Computed values

We ran DD-PBE0 on HSE06 geometries on interstitial Ru in 4H-SiC [P63mc] (4H polytype, charge -1, spin 1/2, about C1 symmetry, nucleus: Ru with 4 C at 2.00 to 2.17 Å and 6 Si at 2.16 to 2.48 Å, part of the defect and with the most spin) and found that its net spin on the atom (in its Voronoi cell) is 0.325 electrons. When Ti on Hf's site next to interstitial H in HfO2 [Pca21] (charge +2, spin 1/2, about C1 symmetry, nucleus: Hf with 7 O at 2.03 to 2.23 Å, 3.17 Å from the atom with the most spin) is calculated with DD-PBE0 on HSE06 geometries (remark: the electron may be partly the host's own), the net spin on the atom (in its Voronoi cell) is -0.005 electrons.